Computed values

Formula  Symmetry  Case  Method  Remark  Result
titanium trialuminide (Al₃Ti)  I4/mmm, no. 139  substitutional Ru on the Al site (RuAl), Al site, Wyckoff position 4d, Al3Ti-type (D0_22)  r2SCAN  not checked against measurements  relative formation energy of Ru (most stable site = 0) under extreme Al-rich conditions, at which a native defect forms at no energy cost 2.60 eV; relative formation energy of Ru (most stable site = 0) under extreme Ti-rich conditions, at which a native defect forms at no energy cost 0.00 eV; formation energy relative to the most stable Ru site, at the midpoint of the chemical potential range 1.28 eV
NiAl  Pm-3m  Ru on Al's site  r2SCAN  not checked against measurements  relative formation energy of Ru (most stable site = 0) under extreme Ni-rich conditions, at which a native defect forms at no energy cost 0.91 eV; relative formation energy of Ru (most stable site = 0) under extreme Al-rich conditions, at which a native defect forms at no energy cost 2.97 eV; formation energy relative to the most stable Ru site, at the midpoint of the chemical potential range 1.94 eV